1. RbNaS3 (space group Cmc21): PBEsol static dielectric constant κ 7
2. Hf$_3$TiO$_8$ (space group I$\bar{4}$2m): PBEsol static dielectric constant κ 48
3. YInGa$_2$Al$_2$N$_6$ (space group P1): PBEsol static dielectric constant κ 12
4. InGa$_2$P$_2$As (space group Cm): PBEsol (remark: doubtful) static dielectric constant κ 15